Simulation summary

| formula | symmetry | method | formation energy [eV per atom] |
|---|---|---|---|
| Ru3CuGa4 | Pmmm | r²SCAN | -0.33 |
| Pb4Y3BiO14 | R-3m | r²SCAN | -2.02 |
| Ce8CoGa3 | P6_3mc | r²SCAN | -0.34 |
| WNiRh2 | I4/mmm | r²SCAN | -0.18 |
| Ba3Ag2Sn9 | Immm | r²SCAN | -0.36 |
| SrIrCuGa | R3m | r²SCAN | -0.40 |
| Mg30FeAlO32 | P4/mmm | r²SCAN+U | -2.97 |
| Mg2RhAl3 | P63/mmc | r²SCAN | -0.47 |
| ordered YIn2.5Ga0.5 | Pbam | r²SCAN | -0.52 |
| NbPt2Be | P4/mmm | r²SCAN | -0.78 |
| BaRhGe2 | Cmcm | r²SCAN | -0.64 |
| Sc3P2S | Immm | r²SCAN | -1.90 |
| MgAg2Au2Ga | Pmc21 | r²SCAN | -0.24 |
| Ca8SnBi5 | I-4 | r²SCAN+rVV10 | -0.96 |
| BaRhAs | P2_13 | r²SCAN+rVV10 | -1.02 |
| LaY2Ni | Cmcm | r²SCAN | -0.16 |